formula, space group, case, functional, remark, result
Na3AgIn2, Fd-3m, r2SCAN structure, r2SCAN, -, average carrier speed at the Fermi level 4.35 ×10⁵ m/s
bare TiN(100) surface, -, "inhibitor layer of butyl(dimethylamino)dimethylsilane (bound by SiMe2(nBu)(NMe2) → SiC8H20N* + ½ H2), 1.78 nm² cell", r2SCAN+rVV10, this method missed its lab check on layers' densities and losses; this layer may not form, reaction energy per newly adsorbed molecule as the surface density rises from 0 to 0.6 molecules/nm² -1.32 eV; reaction energy per newly adsorbed molecule as the surface density rises from 0.6 to 1.1 molecules/nm² -1.44 eV; reaction energy per newly adsorbed molecule as the surface density rises from 1.1 to 1.7 molecules/nm² -0.92 eV; reaction energy per newly adsorbed molecule as the surface density rises from 1.7 to 2.2 molecules/nm² -0.70 eV
O vacancy near the interface of monoclinic HfO2(001) on amorphous SiO2, -, "5.9 Å into the monoclinic HfO2 from interface 1, at a site bonded to 3 Hf", HSE06, one site in one model, "total spin magnetization in charge state -1 1 Bohr magnetons; R_min(Hf-Hf) across the vacancy (charge -1) 3.23 Å; Hirshfeld spin moment of the Hf atom carrying the most spin, charge state -1 0.38 Bohr magnetons"
"initially bare amorphous HfO2, after replacing 2.5 O per nm² by 2 Cl each", -, "reaction O(surface) + Cl2(g) → 2 Cl(surface) + 1/2 O2(g), 1.20 nm² cell", HSE06//r2SCAN+rVV10, "not checked against measurements; a rebuilt layer, which a real surface needn't reach; one patch of a glass that a learned potential made", "avg. reaction energy, zero to current coverage -1.16 eV"
gas-phase reaction RuF3 + NH3 → RuF2(NH2) + HF, -, -, transition-state theory on ωB97M-V//PBE0-D3(BJ), "not checked against measurements; the saddle lies below the separated products; unsure, as CCSD(T) disagrees; a ground state's spin is unsure; the reactants first form a complex; the products need a change of spin; the barrier from the reactants' complex may be much higher", log10 of the rate per molecule in s⁻¹ at a co-reactant partial pressure of 100 Pa and 300 °C 6.2; log10 of the rate per molecule in s⁻¹ at a co-reactant partial pressure of 100 Pa and 400 °C 5.6
one added water molecule (whole or as two hydroxyls) in amorphous In-Zn oxide (In:Zn = 1:5), -, "charge 0, as two hydroxyls, with O bonded to Zn at 2.05 Å, Zn at 2.06 Å, Zn at 2.21 Å, and O bonded to Zn at 1.95 Å, Zn at 2.01 Å, Zn at 2.05 Å", r2SCAN, a learned potential made the glass, "highest defect-mode frequency in the harmonic, fixed-host approximation 3678 cm^-1; avg. Bader charge per atom of that O -1.28 e"
"ZnO (wurtzite), Na content 8.33% and Ga content 8.33% of cation sites", -, "stress-free, one quasi-random Zn40Na4Ga4O48 cell", PBEsol, not checked against measurements, lattice constant a 3.255 Å; cell parameter c 5.231 Å
amorphous Si3N4 slab terminated by NH2 (4.3 nm⁻²) and NH (4.3 nm⁻²), -, "C atom (in C2H6In; bonded to 3 H and In; one of 2 alike) of reacted InMe3 (split into C2H6In (on N) and CH3 (on Si)), coverage 0.86 per nm²", HSE06 ΔSCF on r2SCAN+rVV10 geometries, "not checked against measurements; one small patch, and a learned potential made the glass; the surface is metastable, as it has a lower form; other products may be lower", ΔEB(C 1s) relative to gas-phase TMIn (C bound to 3 H and In) -1.32 eV